First-principles data

crystal; space group; functional; remark; enthalpy of formation [eV atom⁻¹]
SnSrLi2Te2Se2; No. 42; DFT-LDA; -; -1.0
AlClI2; No. 1; rVV10; -; -1.2
ScYNaKTe4; No. 10; DFT-LDA; -; -1.3
Rh4TiIn3; No. 123; HSE06 hybrid DFT; -; -0.8
In2Ga2AlAs5; I-4m2; DFT (PBEsol); -; -0.3
SnCoLa2; No. 160; AM05; doubtful: it includes the strain energy of another functional's geometry; -0.3
ZnNi2TiLa; No. 119; HSE06 hybrid DFT; -; -0.2
LaIr2B2C; I4/mmm; vdW-DF3-opt1; -; -0.6
Ge2TeSe6; No. 12; vdW-DF-cx; doubtful: it includes the strain energy of another functional's geometry; -0.1
In2Ga2As3Sb; No. 42; r2SCAN meta-GGA; -; -0.3
IrNb8; No. 139; rev-vdW-DF2; doubtful: it includes the strain energy of another functional's geometry; -0.2
HgSbOSe; C2; WC; -; -0.6
Ga2Au2ScSr; No. 164; DFT (PBEsol); -; -0.8
SnAlAgTe4; No. 82; MACE-MPA-0+D3(BJ) (machine-learned potential); -; -0.2
ZnSn2Cd3O6; No. 5; DFT-LDA; doubtful: it includes the strain energy of another functional's geometry; -1.3
Zn3PtSn8; Pm-3m; DFT (PBEsol); -; -0.1